Q: What does harmonic transition-state theory on RPBE//rev-vdW-DF2 give for the reaction Rh(acac)(CO)2* → Rh(CH3C(O)CHC(CH2)O)(CO)2* + H* on Rh(111) precovered with 11.4 Al per nm² (1.57 nm² cell, acac: acetylacetonate) (remark: the surface itself rearranges; a bond is so stretched that an adsorbate may be little more than its pieces; it may split as it lands; the layer has a lower arrangement that the search missed; the search may have missed a lower arrangement of the layer; may be too fast, as any rise to the separated fragments isn't counted; further bonds break past the saddle)?
A: The log10(k_1/s⁻¹), forward step, T = 200 °C is 0.4, the log10(k_1/s⁻¹), forward step, T = 300 °C is 2.7 and the log10(k_1/s⁻¹), forward step, T = 400 °C is 4.3.

Q: What does harmonic transition-state theory on r2SCAN+rVV10//rev-vdW-DF2 give for (chd)Ir* -> Ir* + chd* on iridium(100) (chd: 1,3-cyclohexadiene) (remark: the same calculation in rev-vdW-DF2 missed its lab check on barriers; the barrier may be too low, as DFT didn't follow the whole path; the saddle is mainly another motion than the bond's breaking)?
A: The log10(k_1/s⁻¹), forward step, T = 200 °C is 0.7, the log10(k_1/s⁻¹), forward step, T = 300 °C is 2.7, the log10(k_1/s⁻¹), forward step, T = 400 °C is 4.2 and the log10 of the site-normalized backward rate constant in s⁻¹ at unit coverages, 300 °C is 2.4.

Q: What does harmonic transition-state theory on rev-vdW-DF2 give for dissociation of adsorbed Si2H6 into 2 adsorbed SiH3 on Ru(10-15) at an O precoverage of 8.9 nm⁻² (simulation cell of 1.35 nm² in the surface plane) (remark: this method missed its lab check on clean surfaces' barriers; it may split as it lands; the layer rearranges into a higher form than its reference, and a lower one may exist; the search may have missed a lower arrangement of the layer)?
A: The log10(k_1/s⁻¹), forward step, T = 200 °C is 7.7, the log10(k_1/s⁻¹), forward step, T = 300 °C is 8.6 and the log10(k_1/s⁻¹), forward step, T = 400 °C is 9.2.